Computed values

Calculations on W3Ni4Pt2 (space group Immm) (reactions: oxygen reduction, pH: 0) with RPBE yield a limiting potential of oxygen's reduction to water in RPBE of -0.69 V.